PtPd₂Au (No. 12), (112̄0) surface, 5.6-Å-thick slab by vdW-DF2 (remark: doubtful: it includes the strain energy of another functional's geometry) -> surface energy σ 1.15 J m-2